We ran r2SCAN on a Ga atom (bonded to 5 O; to 6 O without the defect; 3.03 Å from the defect) at interstitial H (charge -1; as a hydroxyl; nearest metals Ga at 2.4 Å, In at 2.5 Å, In at 2.8 Å, Ga at 2.9 Å and Ga at 3.0 Å) in amorphous InGaO_x (In/Ga = 1/2) (remark: not checked against measurements; a learned potential made the glass; it may ionize in a larger cell; metals trap two of the electrons, and in HSE06 such forms are almost never as stable as charge +1; without the cell's charged background, about 0.2 eV higher per unit of positive charge; with the core hole its sign may differ) and found that its initial-state ΔBE(Ga 1s) vs. the Ga mean in the defect-free film is 0.03 eV and its Ga 1s binding energy shift in the initial-state approximation, relative to the same atom without the defect is 0.16 eV.
When the etch step *In + *PH2 + HF(g) → *In-F + PH3(g) (HF turning PH2 into PH3; once the site has reacted with 1 HF) on InP(100)-(2×2), ending in P dimers with one H each (periodic surface cell, 1.39 nm² in area) is calculated with r2SCAN+rVV10, the zero-point energy contribution to the activation energy from the adsorbed state is -0.02 eV, the ΔZPE‡ (separated reactants → TS) is 0.05 eV, the zero-point energy correction to the pre-reaction adsorption energy is 0.08 eV and the ZPE(separated products) − ZPE(separated reactants) is -0.09 eV.
We ran HSE06 ΔSCF on r2SCAN+rVV10 geometries on a C atom (in C4H15HfN2O3Si; bonded to 3 H and N; C-N 1.45 Å) of the adsorbed product of the step Hf-O-H* + SiH(NMe2)3 → Hf-O-SiH(NMe2)2* + HNMe2 (earlier: HfCl4 binds at O-H and loses Cl as HCl, then H2O replaces the grafted group's Cl with OH, releasing HCl (three times)) on hydroxylated α-cristobalite SiO₂(101) (single silanols, 4.9 OH/nm²) (areal coverage of 0.61 per square nanometer) (remark: not checked against measurements; the product may have lower forms) and found that its E_B(C 1s) − E_B(C 1s, C bonded to 3 H and N in gas-phase SiH(NMe2)3) is -0.09 eV.
We ran r2SCAN on an O vacancy holding two H in amorphous In-Zn oxide (In:Zn = 2:1) (remark: a learned potential made the glass; not checked against measurements; in r2SCAN it would probably ionise first at some sites) and found that its SD over sites of the lowest one-hop barrier, H moving among the metal atoms, q = 0 is 0.49 eV.
When C-doped GaAs (F-43m, 6.25% of As sites substituted, 1.4×10²¹ cm⁻³) (neutral dopants in a periodic supercell, undoped r2SCAN lattice parameters, without SOC) is calculated with LAK on r2SCAN geometries (remark: the same calculation in HSE06 missed its lab check), the increase in the optical absorption threshold energy is 0.323 eV, the optical (conductivity) effective mass of holes is 0.472 m_e and the intraband plasma frequency is 2.00 eV.
When a 7-layer stack of BN in Ab Bc Ca Ab Bc Ca Ab stacking (stacking written from the bottom layer up, anion sites capitalized) is calculated with LDA (remark: not checked against measurements), the V_2 − V_1 (mean electrostatic potential at each layer's atoms, layers numbered from the bottom) is 163.5 mV, the V_3 − V_2 (mean electrostatic potential at each layer's atoms, layers numbered from the bottom) is 148.0 mV, the V_4 − V_3 (mean electrostatic potential at each layer's atoms, layers numbered from the bottom) is 148.0 mV, the V_5 − V_4 (mean electrostatic potential at each layer's atoms, layers numbered from the bottom) is 147.9 mV, the V_6 − V_5 (mean electrostatic potential at each layer's atoms, layers numbered from the bottom) is 147.9 mV and the V_7 − V_6 (mean electrostatic potential at each layer's atoms, layers numbered from the bottom) is 131.3 mV.
We ran r2SCAN on chlorine segregated at the Cu(111)∥C-terminated 3C-SiC(1̄1̄1̄) coincidence interface (1 solute per 0.72 nm², 13:9 surface unit cell match, twist angle 13.9°, SiC strain -1.4% and -1.4%) (remark: not checked against measurements; an idealized interface, with no sites tried inside the SiC) and found that its free-surface segregation energy of a substitutional solute in copper, segregated to the Cu fracture surface (negative if bound) is -3.81 eV.
We ran r2SCAN+rVV10 on the etch step (*Ge)GeF3 + HF(g) → *GeH + GeF4(g) (HF breaking the last Ge-Ge back bond; once the site has reacted with 2 HF) on slab of Ge(111) whose top-layer atoms are each capped with one H (simulation box with 1.25 nm² in-plane area) (remark: not checked against measurements; may include the relief of strain in an etched pit; other bonds change too) and found that its energy change on forming the adsorbed products from the separated reactants is 1.02 eV.